Calculated properties

formula & space group & case & functional & calculated energy gap [eV] \\
\hline
Ge7Si2C & R3m & at 3 GPa & r²SCAN & 0.00 \\